First-principles data

A Cd atom occupying an In lattice site (site 1 of 2) in monoclinic In4BSb5 in Cm, #8 (1 out of 12) was studied in DFT-r2SCAN, where its density of states within about 0.4 eV of the Fermi level equals 0.188 states/eV per atom.

A neutral Cu monovacancy (site 1 of 2) in hexagonal YbCu2 in P63/mmc, #194 (simulation box of 36 atoms) was studied in DFT-HSE06 (remark: doubtful), where its density of states within about 0.4 eV of the Fermi level equals 0.402 states/eV per atom.

cubic Nb6InGa in Pm-3, #200 was studied in WC, where its density of states within about 0.4 eV of the Fermi level equals 1.292 states/eV per atom and its energy of mixing from Nb3In and Nb3Ga in the Pm-3n structure equals 8.618 meV/atom.

tetragonal ZrVN2 in P4/mmm, #123 was studied in r2SCAN+SOC, where its density of states within about 0.4 eV of the Fermi level equals 0.433 states/eV per atom, its largest spin moment on one atom equals 1.908 μB and its largest orbital moment on one atom, in size equals 0.013 μB.

Within DFT-r2SCAN, a Mo atom occupying a Cr lattice site (9-fold site) in orthorhombic Cr5B2P in Fmmm, #69 (1 out of 20) is found to have a density of states within about 0.4 eV of the Fermi level of 0.912 states/eV per atom.

tetragonal Mg2ZrPt9 in P4/mmm, #123 was studied in DFT-HSE06, where its density of states within about 0.4 eV of the Fermi level equals 0.555 states/eV per atom.

Within r2SCAN+SOC, a neutral N monovacancy in trigonal Sc4Ga2CN in P-3m1, #164 (simulation box of 32 atoms) is found to have a density of states within about 0.4 eV of the Fermi level of 0.444 states/eV per atom.

Within WC, Bi substituting for W in WGe2 in I4/mmm (1 in 9) is found to have a density of states within about 0.4 eV of the Fermi level of 0.306 states/eV per atom.

A Pb atom occupying an Al lattice site in Cr3Si-type triniobium aluminide (1 out of 8) was studied in DFT-r2SCAN, where its density of states within about 0.4 eV of the Fermi level equals 1.158 states/eV per atom.

vanadium aluminum carbide MAX phase in P63/mmc, #194 was studied in SG4, where its density of states within about 0.4 eV of the Fermi level equals 0.551 states/eV per atom.

Within r2SCAN+D3(BJ), a neutral Cu-on-Pd antisite in tetragonal ZrTiPd2Cu2Al2 in P-4m2, #115 (simulation box of 32 atoms) is found to have a density of states within about 0.4 eV of the Fermi level of 0.394 states/eV per atom.

A neutral Ti interstitial in Ti4CuSi4 in C2/m (27-atom cell) was studied in HSEsol, where its density of states within about 0.4 eV of the Fermi level equals 0.361 states/eV per atom.

A neutral F vacancy (5-fold site) in Cs2HgF5 in P4/mmm (32-atom cell) was studied in BEEF-vdW, where its density of states within about 0.4 eV of the Fermi level equals 0.404 states/eV per atom.

monoclinic Nb2TaMo6 in C2/m, #12 was studied in DFT-r2SCAN, where its density of states within about 0.4 eV of the Fermi level equals 0.512 states/eV per atom.

hexagonal CrIr in P-6m2, #187 was studied in DFT-r2SCAN, where its density of states within about 0.4 eV of the Fermi level equals 0.895 states/eV per atom.

Within DFT-HSE06, orthorhombic Ag3BiTe4 in Pmn21, #31 is found to have a density of states within about 0.4 eV of the Fermi level of 0.411 states/eV per atom.

A neutral Sr interstitial in trigonal SrMgIrO6 in P312, #149 (simulation box of 27 atoms) was studied in vdW-DF3-opt1, where its density of states within about 0.4 eV of the Fermi level equals 0.632 states/eV per atom.

Sn substituting for Zn in AuCu3Zn4 in P4/mmm (1 in 16) was studied in DFT-HSE06 (remark: doubtful: it relaxed to a cell whose proportions differ from the given one's by over 8%), where its density of states within about 0.4 eV of the Fermi level equals 0.204 states/eV per atom.

Sn substituting for Al in Pt3Al in Pm-3m (1 in 8) was studied in DFT-HSE06, where its density of states within about 0.4 eV of the Fermi level equals 0.472 states/eV per atom.

Within optPBE-vdW, orthorhombic Y2O in Fddd, #70 is found to have a density of states within about 0.4 eV of the Fermi level of 0.670 states/eV per atom.

orthorhombic W2Cu3Pt9Ni2 in Fmm2, #42 was studied in DFT-PBEsol, where its density of states within about 0.4 eV of the Fermi level equals 0.788 states/eV per atom and its energy of mixing from WPt6Ni and WCu6Ni in the P4/mmm structure equals -59.64 meV/atom.

A neutral Xe interstitial in tetragonal Ti2AlSn in P4/mmm, #123 (simulation box of 32 atoms) was studied in DFT-HSE06, where its density of states within about 0.4 eV of the Fermi level equals 0.518 states/eV per atom.

Within rVV10, monoclinic MoWPt4Ni3 in Cm, #8 is found to have a density of states within about 0.4 eV of the Fermi level of 0.647 states/eV per atom.

A neutral Ba monovacancy in tetragonal BaZnGa2Al in I-4m2, #119 (simulation box of 25 atoms) was studied in DFT-PBEsol, where its density of states within about 0.4 eV of the Fermi level equals 0.383 states/eV per atom.